DFT results

Within WC, Au8 Nb1 W1 (P4/m, #83) is found to have a D(E) averaged from about 0.2 eV below to about 0.2 eV above EF of 0.992 states/eV per atom. Re2 S4 Se2 Ta1 (P3m1, #156) was studied in r²SCAN+D3(BJ), where its D(E) averaged from about 0.2 eV below to about 0.2 eV above EF equals 0.668 states/eV per atom. Nb1 S6 Sn2 (R3̄, #148) was studied in MS-B86bl, where its D(E) averaged from about 0.2 eV below to about 0.2 eV above EF equals 0.256 states/eV per atom. Within r²SCAN-L, Cu5Zn4In (P4/mmm) (-0.8% uniaxial strain along [110]) is found to have a D(E) averaged from about 0.2 eV below to about 0.2 eV above EF of 0.226 states/eV per atom. ruthenium(III) iodide (P3̄1m, #162) was studied in r²SCAN+rVV10, where its D(E) averaged from about 0.2 eV below to about 0.2 eV above EF equals 0.792 states/eV per atom, its electron spin polarization in an energy window around EF equals -72.74 %, its modulus of rigidity (Hill average) equals 9.56 GPa, its Young's modulus (Voigt–Reuss–Hill average) equals 24.25 GPa, its elastic tensor component C11 equals 53.08 GPa and its elastic tensor component C12 equals 14.76 GPa. Within PBEsol, Cu1 Os4 V5 (P4/mmm, #123) (on the lattice of V5CuFe4) is found to have a D(E) averaged from about 0.2 eV below to about 0.2 eV above EF of 1.128 states/eV per atom. Ga1 Ni1 W6 (Pm3̄, #200) (+1.2% biaxial strain in the (110) plane) was studied in HSE06, where its D(E) averaged from about 0.2 eV below to about 0.2 eV above EF equals 0.314 states/eV per atom. FeZn (P4/mmm) was studied in optB88-vdW, where its D(E) averaged from about 0.2 eV below to about 0.2 eV above EF equals 0.472 states/eV per atom, its average vF equals 4.774 10⁵ m/s, its electron spin polarization in an energy window around EF equals -34.95 % and its highest spin moment of any atom equals 2.356 μ_B. Ca2 Cd1 Co3 (R3̄m, #166) (spins parallel) was studied in PBEsol, where its D(E) averaged from about 0.2 eV below to about 0.2 eV above EF equals 0.731 states/eV per atom, its electron spin polarization in an energy window around EF equals -42.88 % and its highest spin moment of any atom equals 1.333 μ_B. Within optB88-vdW, TaCdCu (P4/nmm) is found to have a D(E) averaged from about 0.2 eV below to about 0.2 eV above EF of 0.573 states/eV per atom. Within mBEEF, Ga1 Ir1 Ni1 Pt1 (P4/nmm, #129) is found to have a D(E) averaged from about 0.2 eV below to about 0.2 eV above EF of 0.706 states/eV per atom, an electron spin polarization in an energy window around EF of -45.76 % and a highest spin moment of any atom of 0.979 μ_B. Nb1 Ni1 Ta1 (Fmmm, #69) was studied in PBEsol, where its D(E) averaged from about 0.2 eV below to about 0.2 eV above EF equals 1.081 states/eV per atom, its modulus of rigidity (Hill average) equals 76.71 GPa, its Young's modulus (Voigt–Reuss–Hill average) equals 206.3 GPa, its Poisson's ratio (Hill) equals 0.344, its polycrystalline longitudinal sound velocity equals 5.174 km/s and its S-wave velocity of the polycrystalline material equals 2.520 km/s. Si (Pm-3m) (+0.75% biaxial strain in the (001) plane) was studied in optB88-vdW, where its D(E) averaged from about 0.2 eV below to about 0.2 eV above EF equals 0.460 states/eV per atom and its average vF equals 12.80 10⁵ m/s. Within PBEsol, Ir3 Mo1 Ta4 (I4/mmm, #139) (on the lattice of Zr4MoIr3) (remark: doubtful: a control may not isolate what it is meant to, or may not be quite as described) is found to have a D(E) averaged from about 0.2 eV below to about 0.2 eV above EF of 1.187 states/eV per atom. Within OFR2, Ag1 Ge1 Zr1 (I4/mmm, #139) (on the lattice of ZrCuGe) is found to have a D(E) averaged from about 0.2 eV below to about 0.2 eV above EF of 0.252 states/eV per atom. Within r2SCAN, Fe5Sn (P-3m1) (-4.5% biaxial strain in the (0001) plane) is found to have a D(E) averaged from about 0.2 eV below to about 0.2 eV above EF of 0.582 states/eV per atom, an electron spin polarization in an energy window around EF of -35.87 %, a highest spin moment of any atom of 2.789 μ_B, a strain energy per atom of 62.00 meV atom⁻¹ and a mean in-plane stress (negative in compression) of -16.95 GPa. Co7Ga (I4/mmm) was studied in HSE06, where its D(E) averaged from about 0.2 eV below to about 0.2 eV above EF equals 0.381 states/eV per atom, its electron spin polarization in an energy window around EF equals -39.22 % and its highest spin moment of any atom equals 2.017 μ_B. Cu1 Sb3 Ti2 (P4̄m2, #115) (+5.4% shear strain between [100] and [001]) was studied in HSE06, where its D(E) averaged from about 0.2 eV below to about 0.2 eV above EF equals 0.382 states/eV per atom. Pt4 Ti3 (I4/mmm, #139) (on the lattice of Ti3Cu4) was studied in PBEsol, where its D(E) averaged from about 0.2 eV below to about 0.2 eV above EF equals 0.734 states/eV per atom. Within MS1, Co1 Cu7 (Fm3̄m, #225) (remark: not the ground state) is found to have a D(E) averaged from about 0.2 eV below to about 0.2 eV above EF of 0.332 states/eV per atom, an electron spin polarization in an energy window around EF of -10.21 % and a highest spin moment of any atom of 1.825 μ_B. Within r2SCAN, YRu2Cd3 (P6/mmm) (at 20 GPa) is found to have a D(E) averaged from about 0.2 eV below to about 0.2 eV above EF of 0.800 states/eV per atom. Within r2SCAN, palladium monogermanide (Cmcm, #63) (on the lattice of PdSb) is found to have a D(E) averaged from about 0.2 eV below to about 0.2 eV above EF of 0.629 states/eV per atom, an average vF of 6.283 10⁵ m/s, a modulus of rigidity (Hill average) of 20.22 GPa, a Young's modulus (Voigt–Reuss–Hill average) of 51.67 GPa, a Poisson's ratio (Hill) of 0.278 and a polycrystalline longitudinal sound velocity of 3.020 km/s. Within r2SCAN, YLuSn (P4/nmm) is found to have a D(E) averaged from about 0.2 eV below to about 0.2 eV above EF of 0.529 states/eV per atom. Lu1 Pd1 Sn2 (P4/nmm, #129) was studied in LDA (VWN), where its D(E) averaged from about 0.2 eV below to about 0.2 eV above EF equals 0.516 states/eV per atom.